Simulation summary

We ran r2SCAN+D3(BJ) on Cd4BeS5 (space group I-4, #82) (pressure: 2 GPa) and found that its calculated smallest direct gap is 2.160 eV. When MgAuCu2 (space group I4/mmm) is calculated with TPSS, the density of states within about 0.2 eV of the Fermi level is 0.296 states/eV per atom and the mean Fermi velocity is 11.04 10⁵ m/s. When Cu4Ti3 (space group I4/mmm, #139) (uniaxial [001] strain of -0.5%) is calculated with r²SCAN, the mean transverse strain is 0.172 %. We ran GGA-PBEsol on ordered Na2Se0.25S0.75 (space group Pm-3m, #221) and found that its volume is 23.5 Å³ per atom.